Computed values

Formula & System & Method & Remark & log₁₀ A (pre-exponential factor A in s⁻¹, with zero-point correction, 900 °C) \\
\hline
amorphous GeSe2 & reaction Se-Se + H2S → Se-SH + H-Se of one molecule with one Se-Se bond, at one 2.35 Å bond picked as typical, with the attacked Se bonded to 1 Se and 1 Ge, and the leaving Se to 1 Se and 1 Ge at an angle of 94° to the bond & transition-state theory on r2SCAN+rVV10 & not checked against measurements; a learned potential made the glass; the highest of 2 saddles; leaves out any barrier to the bond's final parting; a higher saddle may lie on the way; no tunnelling or back reaction & 12.8 \\